Calculations on a N_Se center in VCu3Se4 [#215] with r²SCAN with HSE06 band edges (remark: further charges may be stable) yield a number of singly occupied orbitals in the +1 charge state of 2 and a number of singly occupied orbitals in the -1 charge state of 0.00. Calculations on the (010) surface of NdTe2Se [Cmcm] (ending in 2 Te over Nd) with r²SCAN+rVV10 yield an outward relaxation of surface Te atoms relative to the slab center of 0.01 Å. With DFT (r2SCAN), we obtain for Sn7Gd3(110) [#65] (outermost layer a half-occupied layer of Sn, subsurface Sn and Gd) a site-projected magnetic moment of the outermost Gd atoms of 7.19 μB. Calculations on O on C's site next to O on C's site in 4H-SiC [P63mc] with DFT (r2SCAN) (remark: O_C–O_C(+4) may not be converged) yield a binding energy E_b for O_C (q = +2) + O_C (q = +2) ⇌ (O_C–O_C) (q = +4) (> 0 is attractive) of -1.59 eV. Calculations on marcasite CrSb2(101) (outermost layer Sb, subsurface Cr) with DFT (r2SCAN) yield a site-projected magnetic moment of the outermost Cr atoms of 3.44 μB. Calculations on Al on Ga's site next to a vacancy of In in InGaZnO4 [P2/m] (an ordered alloy) with PBE0 (remark: the host may rearrange around Al_Ga–v_In(0); Al_Ga–v_In can rearrange into a lower defect; the host may rearrange around v_In(0)) yield a binding energy E_b for Al_Ga (q = 0) + V_In (q = 0) ⇌ (Al_Ga–V_In) (q = 0) (> 0 is attractive) of 0.05 eV. Calculations on the (100) surface of Mn4Co5Ga [P4/mmm] (ending in Mn4Ga over 5 Co and, on the other side, ending in 5 Co over Mn4Ga) with DFT (r2SCAN) yield an avg. surface energy γ_s of 2.19 J/m2 and a mean direction-averaged surface stress (tensile positive) of 1.2 N/m. With r²SCAN with HSE06 band edges, we obtain for a Ca_Ti center in Ti2CaO5 [#55] (4h site at (0.12, 0.64, 0.5)) an emission bandwidth at room temperature for electron capture by a center of charge -1 of 0.74 eV. Calculations on a random solid solution of Zn0.875Mg0.125GeAs2 [#122] with hybrid DFT (HSE06) yield a band gap to the lowest conduction band at (0.5, 0.5, 0) on the Brillouin zone boundary of 1.37 eV. Calculations on PdTa(001) [#129] (outermost layer Pd, subsurface Ta) with DFT (r2SCAN) yield an outward relaxation of surface Pd atoms relative to the slab center of 0.00 Å. Calculations on the Lu_Hf–Sc_Hf center in monoclinic HfO2 [#14] with DFT (r2SCAN) yield a lowest calculated energy vs. the NN pair (charge -2, separation 4.54 Å) of -0.04 eV. Calculations on the (010) surface of Ba5ZrN4F2 [Amm2] (ending in F over 2 Ba) with DFT (r2SCAN) (remark: The ionisation energy lies outside the usual range, so it may be wrong) yield a surface energy γ of 0.7 J/m2. Calculations on a Th_Na center in Th2NaK3O6 [#15] (in the growth environment that most promotes this defect) with r²SCAN with HSE06 band edges yield an E_form at the VBM (q = +3) of -7.39 eV, an E_form at the VBM (q = +2) of -3.19 eV, an E_form at the VBM (q = +1) of 1.44 eV, an E_form at the VBM (q = 0) of 6.19 eV, an E_form at the VBM (q = -1) of 11.41 eV and an E_form at the VBM (q = -2) of 16.98 eV. With r²SCAN with HSE06 band edges, we obtain for a H_i center in MoO3 [#176] a zero-phonon transition energy for hole capture by the q = 0 defect of 3.30 eV, a d_FC (hole capture, initial charge state 0) of 1.10 eV, a luminescence band maximum for radiative capture of a hole by the defect with charge 0 of 2.21 eV and a FWHM at room temperature of the luminescence from hole capture by a centre of charge 0 of 0.69 eV. With DFT (r2SCAN), we obtain for 9R Cu(0001) (outermost layer Cu, subsurface Cu) a WF of 4.8 eV. Experiment gives Cu (Fm-3m) a work function of 4.5 eV (approximate value). Calculations on an Al_Mg center in Mg2Ge3O8 [#12] (in the growth environment that most promotes this defect) with r²SCAN with HSE06 band edges (remark: further charges may be stable) yield an E_form at the VBM (q = +1) of -2.67 eV and an E_form at the VBM (q = -1) of 7.99 eV. Calculations on a Li_Ca center in Ca5SrS6 [#12] (at (0, 0.33, 0), Wyckoff 4g, synthesis conditions most conducive to this defect) with r²SCAN with HSE06 band edges yield an E_form (E_F at midgap) of 0.18 eV. Calculations on the Ta_Sn–H_i center in rutile SnO2 [#136] with hybrid DFT (HSE06) (remark: shallow levels aren't counted) yield an energetically favoured charge state throughout the gap of 2 e. Calculations on Mg24Er5(110) [#217] (outermost layer 2 Mg, subsurface ErMg2) with DFT (r2SCAN) yield a WF of 3.5 eV. Calculations on ZrSr2O4(010) [#55] (outermost layer SrO, subsurface O, from the bulk band edges) with hybrid DFT (HSE06) yield an electron affinity of 0.0 eV. With hybrid DFT (HSE06), we obtain for the Mn_Ga–S_N center in GaN a (+2/+1) thermodynamic transition level above the valence band edge of 0.30 eV, a (+2/+1) thermodynamic transition level below the conduction band edge of 2.90 eV, a (+1/0) thermodynamic transition level above the valence band edge of 1.20 eV and a (+1/0) thermodynamic transition level below the conduction band edge of 2.00 eV. With r²SCAN+rVV10 with HSE06 band edges, we obtain for a V_Mg center in pyrite-type MgTe2 (remark: further charges may be stable) a (0/-1) thermodynamic transition level above the valence band edge of 0.25 eV, a (0/-1) thermodynamic transition level below the conduction band edge of 1.57 eV, a (-1/-2) thermodynamic transition level above the valence band edge of 0.48 eV and a (-1/-2) thermodynamic transition level below the conduction band edge of 1.34 eV. With DFT (r2SCAN), we obtain for a self-trapped hole in CsSb(PO4)2 [P-3] a stabilisation energy of the self-trapped state of 1.06 eV, an E_t − E_v of 2.41 eV, a structural distortion energy ΔE_dist of 1.35 eV and a hopping barrier of 0.42 eV. Calculations on a V_Mg center in diopside (MgCaSi2O6) [#15] (in the growth environment that most promotes this defect) with r²SCAN with HSE06 band edges (remark: further charges may be stable) yield an E_form at the VBM (q = +1) of 4.47 eV, an E_form at the VBM (q = 0) of 5.75 eV, an E_form at the VBM (q = -1) of 6.39 eV and an E_form at the VBM (q = -2) of 8.88 eV.